{"formula": "triclinic Cu1 F8 Na4 Pd1", "sg": "P-1", "case": "-1.2% isotropic strain within the (001) plane", "xc": "r2SCAN+D3(BJ)-ATM", "total magnetic moment per atom [μB/atom]": 0.07}